Computed values

Al2SbAs (P-4m2), germanium atom occupying an aluminum lattice site (GeAl), ordered alloy | hybrid DFT (HSE06) | distance from the Ge atom to its nearest neighbour, As (charge +1): 2.50 Å | displacement of the Ge atom from the lattice site (charge +1): 0.03 Å | distance from the Ge atom to its nearest neighbour, As (charge 0): 2.59 Å | displacement of the Ge atom from the lattice site (charge 0): 0.05 Å